Calculated properties

cubic GaP(110)/tetragonal AgGaS2(110) interface; r²SCAN+rVV10 with HSE06 band edges; VBM of GaP relative to AgGaS2 0.610 eV; CBM of GaP relative to AgGaS2 0.552 eV
rhombohedral NaScO2(0001)/tetragonal CuGaSe2(101) interface; r²SCAN+rVV10 with HSE06 band edges; VBM of NaScO2 relative to CuGaSe2 0.563 eV; CBM of NaScO2 relative to CuGaSe2 4.99 eV
monoclinic LuNbO4(010)/hexagonal CdSe(11-20) interface; r²SCAN+rVV10 with HSE06 band edges; VBM of LuNbO4 relative to CdSe -2.54 eV; CBM of LuNbO4 relative to CdSe 1.20 eV
cubic GaP(110)/monoclinic Y2MoO6(100) interface, fit 2; r²SCAN+rVV10 with HSE06 band edges; VBM of GaP relative to Y2MoO6 1.33 eV; CBM of GaP relative to Y2MoO6 0.209 eV
Pmn21 Cu2MgSiS4(010) on P-4m2 CdZnTe2(100) [zincblende (110)]; r²SCAN+rVV10 with HSE06 band edges; VBM of Cu2MgSiS4 relative to CdZnTe2 -0.681 eV; CBM of Cu2MgSiS4 relative to CdZnTe2 0.897 eV
Fm-3m CeO2(111) on P-3m1 SnSe2(0001); r²SCAN+rVV10 with HSE06 band edges; VBM of CeO2 relative to SnSe2 -0.423 eV; CBM of CeO2 relative to SnSe2 1.79 eV
Cm AlGa3N4(010) [wurtzite (11-20)] on Amm2 BaTiO3(010); r²SCAN+rVV10 with HSE06 band edges; VBM of AlGa3N4 relative to BaTiO3 1.46 eV; CBM of AlGa3N4 relative to BaTiO3 1.67 eV
C2/m SrBi2O4(100) on P42/mnm MgF2(110); r²SCAN+rVV10 with HSE06 band edges; VBM of SrBi2O4 relative to MgF2 4.23 eV; CBM of SrBi2O4 relative to MgF2 -1.87 eV